| crystal | system | method | remark | result |
|---|---|---|---|---|
| bare, unpassivated amorphous Al2O3 | O atom (bonded to C) of intact adsorbed CO, surface concentration Γ = 0.90 nm⁻² | HSE06 ΔSCF on r²SCAN+rVV10 geometries | not checked against measurements; one small patch, and a learned potential made the glass; less sure, as electrons probably drifted into a level that the hole pulls down | O 1s BE shift (reference: O attached to C in CO vapor) -0.68 eV |
| amorphous HfO2/amorphous In3GaZn2O8 heterostructure | O atom (bonded to 1 H at 0.98 Å and 2 Hf at 2.22 to 2.32 Å; bonded to the added H; 5.7 Å into the amorphous HfO2 from the interface) at interstitial H (charge +1; 5.6 Å into the amorphous HfO2 from the interface) in a stack | PBEsol ΔSCF on HSE06 geometries | atoms' shifts narrowly missed their lab check; one small model of the interface | E_B(O 1s, with defect) − E_B(O 1s, same atom without defect) 1.94 eV; O 1s chemical shift due to initial-state effects, relative to the same atom in the defect-free system 1.26 eV; O 1s ΔBE, final-state part (with defect minus without, same atom) 0.68 eV |